DFT results

optB86b-vdW predicts that GeAs2 (space group Pmc21) has a density ρ of 4.92 g cm⁻³ and an E_hull (compound itself excluded from the hull) of 16 meV atom⁻¹.